{"formula": "triclinic GdGa18B5N24", "sg": "P1", "xc": "HSE06", "calculated bandgap energy [eV]": 3.28}
{"formula": "triclinic Sr5Ta6O20", "sg": "P-1", "xc": "HSE06", "calculated bandgap energy [eV]": 4.38}
{"formula": "Zr4InN", "sg": "P2/m", "xc": "HSE06", "calculated bandgap energy [eV]": 0.00}
{"formula": "tetragonal La2GeSb", "sg": "P42/mmc", "xc": "r2SCAN+rVV10", "calculated bandgap energy [eV]": 0.00}